Computed values

We ran HSE06 on Ti on Zr's site next to a vacancy of O in monoclinic ZrO2 [P21/c] (charge 0, spin 1, on the O site with 3 Zr at a mean 2.09 Å, about C1 symmetry, nucleus: Zr with 6 O at 2.04 to 2.16 Å, 4.14 Å from the atom with the most spin) (remark: hardly checked against measurements for such a metal; the isotropic part is numerically unsure by about 3 MHz; the isotropic part lacks core polarization) and found that its isotropic ⁹¹Zr HFCC is -22.2 MHz.
We ran HSE06 on a Ga atom occupying a Hf lattice site complexed with a Sc atom occupying a Hf lattice site in ordered Hf$_{0.5}$Zr$_{0.5}$O$_2$ [Pc] (polar orthorhombic phase, Hf and Zr in alternate (001) planes, charge -1, spin 1/2, about C1 symmetry, nucleus: Zr with 7 O at 2.02 to 2.34 Å, 2.34 Å from the atom with the most spin) (remark: this charge is never the stable one; the isotropic part is numerically unsure by about 3 MHz; the isotropic part lacks core polarization) and found that its isotropic ⁹¹Zr HFCC is 6.57 MHz.